Calculated properties

Compound, Symmetry, System, Method, Remark, Result
F diffusing along the Ir(111)/TiN(111) CSL interface (N termination), -, "matched at 16:13 surface cells, rotated by 13.9°, TiN strained by 0.8% and 0.8%", DFT-r2SCAN, this method missed its lab check; an idealized interface, energy of the substitutional F above the most stable state of F there 0.00 eV; energy of the interstitial F above the most stable state of F there 0.01 eV
gas-phase dissociative ionization e⁻ + NbF4(NHtBu) → NbF4⁺ + NHtBu + 2 e⁻, -, -, B2GP-PLYP-D3(BJ)//ωB97X-D3(BJ), not checked against measurements, thermochemical threshold energy at 0 K 11.64 eV
Sn_4 cluster on W(110) with a 1/2 ML (2×1) O overlayer in threefold hollows, -, lowest flat-lying form, r2SCAN+rVV10, the flat form isn't level, shortest Sn-Sn distance within the cluster 2.96 Å; shortest distance to a surface O atom 2.15 Å; net Bader charge on the cluster 1.03 e; net Hirshfeld spin moment on the cluster 0.0 μB; adhesion energy against the free cluster frozen in this shape (positive if bound) 7.64 eV
bare Re(0001) surface, -, "reaction N2H4 → NH2* + NH2* (dissociative adsorption), 1.05 nm² cell", RPBE//r2SCAN+rVV10, not checked against measurements, adsorption energy before reaction (negative if bound) -0.69 eV; reaction energy (from the separated reactants to the product) -2.46 eV
single Zr adatom at an A step (with a square microfacet) of Ni(111), -, -, transition-state theory on RPBE, "the same calculation in r2SCAN+rVV10 missed its lab check on barriers; only a scale, as the barrier is under 3 kT", rate per path of hopping on the terrace (100 °C) 1.3e+11 s⁻¹; rate per path of hopping on the terrace (250 °C) 3e+11 s⁻¹; rate per path of hopping on the terrace (400 °C) 4.6e+11 s⁻¹
ordered Ga0.25Al0.75P, "P-43m, cubic", "Ta_{i} defect, an ordered alloy", DFT-HSE06, a lower state may be missing; this method missed its lab check, highest stable charge 2 e
monoclinic HfO2, P21/c, "F on O's site next to Mg on Hf's site, charge 0, spin 1/2, on the O site with 3 Hf at a mean 2.08 Å, about C1 symmetry, nucleus: O with 1 Mg at 2.17 Å and 2 Hf at 2.17 to 2.23 Å, with the most spin", DFT-HSE06, this charge is never the stable one, principal ¹⁷O hyperfine value (smallest in size) 82.0 MHz; principal ¹⁷O hyperfine value (middle in size) 82.6 MHz; principal ¹⁷O hyperfine value (largest in size) -297 MHz; core-polarization part of the isotropic ¹⁷O hyperfine coupling 107 MHz
monoclinic ZrO2, "P21/c, monoclinic", "Mo_{Zr} defect, charge 0, spin 1, about C1 symmetry, nucleus: Zr with 7 O at 2.06 to 2.26 Å, 3.45 Å from the atom with the most spin", PBEsol on HSE06 geometries, not checked against measurements, quadrupole coupling eQVzz/h of ⁹¹Zr -22.0 MHz
adsorbate-free InP(110), -, "reaction H2 → H* + H* (dissociative adsorption), 1.47 nm² cell", transition-state theory on HSE06-D3(BJ)//r2SCAN+rVV10, r2SCAN+rVV10 missed its lab check on barriers, "log10 of the rate of crossing the barrier in s⁻¹ (from the gas at 1 Torr, per free site, 100 °C) -14.3; log10 of the rate of crossing the barrier in s⁻¹ (from the gas at 1 Torr, per free site, 200 °C) -10.4; log10 of the rate of crossing the barrier in s⁻¹ (from the gas at 1 Torr, per free site, 300 °C) -7.9; log10 of the rate of crossing the barrier in s⁻¹ (from the gas at 1 Torr, per free site, 400 °C) -6.1"
N adatom on Ir(111) precovered with 3.9 N atoms per nm², -, 1.03 nm² cell, rev-vdW-DF2, -, net Bader charge on the adsorbate -0.70 e; work function change on adsorption 0.12 eV; highest harmonic wavenumber of the adsorbate 582 cm-1
"TiN(100) slab, bare before N was replaced by 2 O at 8.4 per nm²", -, "recoil ejection of Ti from the surface, kick along the outward normal to the Ti atom, which has 4 Ti-O bonds to the surface and lies 0.61 Å below the highest atom, 0.71 nm² cell at 0 K, one trajectory after a recoil of 15.6 eV", r2SCAN molecular dynamics, -, force pulling the Ti back (at 64.12 fs) 1.81 eV/Å; force pulling the Ti back (at 80.74 fs) 1.27 eV/Å; force pulling the Ti back (at 97.58 fs) 0.67 eV/Å; force pulling the Ti back (at 120.04 fs) 0.59 eV/Å; force pulling the Ti back (at 142.49 fs) 0.41 eV/Å; force pulling the Ti back (at 167.75 fs) 0.21 eV/Å
model 3 of a 4H-SiC slab with SiO2-covered polar surfaces, -, O atom (bonded to 2 Si at 1.64 to 1.66 Å with an angle of 135°; 2.6 Å from the defect's centre; 1.7 Å into the amorphous SiO2 from the interface at the C face (000-1) of 4H-SiC) at an O vacancy (charge 0; 1.7 Å into the amorphous SiO2 from the interface at the C face (000-1) of 4H-SiC) in a stack, HSE06 ΔSCF, atoms' shifts narrowly missed their lab check; one small model of the interface, core-level O 1s binding-energy shift (relative to the same atom without the defect) -0.32 eV
"Cl-substituted 2H-MoS2 (P63/mmc, 6.25% of the S sublattice, 2.3×10²¹ dopants/cm³)", -, "bulk layered crystal, periodic array of neutral dopants, at the undoped r2SCAN+rVV10 lattice, site symmetry 3m, no spin-orbit coupling", HSE06 on r2SCAN+rVV10 geometries, "not checked against measurements; another form is close in energy, and other methods may prefer it", shift of the valence band edge on doping (aligned at the host's cores) -0.062 eV; spectral weight kept by the valence band edge 97 %; share of the valence band edge on Cl 0.5 %
gaseous In(NMe3), -, name: (trimethylamine)indium, binary-encounter-Bethe (BEB) theory on G0W0 levels//ωB97X-D3(BJ), not checked against measurements, electron energy at the peak of the ionization cross section 66 eV
tetragonal (P42/nmc) HfO2 with Gd on 12.5% of the cation sites and compensating vacancies on 3.12% of the O sites, -, "clamped to the polar phase's (111) plane at 0% biaxial strain, in its own lowest orientation, one quasi-random Hf28Gd4O62 cell", DFT-r2SCAN, "the same calculation in r2SCAN+rVV10 missed its lab check; the tetragonal cell is distorted, and is tetragonal only on average", "mean static permittivity (at fixed strain) 35.7; static permittivity normal to the film (at fixed strain, with its fourfold axis at about 55° to the film's normal) 31.8; lowest principal static permittivity (at fixed strain) 28.3; middle principal static permittivity (at fixed strain) 31.7; highest principal static permittivity (at fixed strain) 47.1"
"ZB ZnS(110) at a coverage of 1 H2S per top-layer Zn (2/3 as H2S*, 1/3 as SH* + H*)", -, "band of the bend of SH bonded to Si and Zn (mixed with the rock of CH3 bonded to Si; the higher in wavenumber of 2 such; one mode per cell) at the reacting site after the step S-H* + SiMe3(NMe2) → S-SiMe3* + HNMe2, 1.2 nm² cell", DFT-PBEsol, the product may have lower forms, harmonic wavenumber 647 cm-1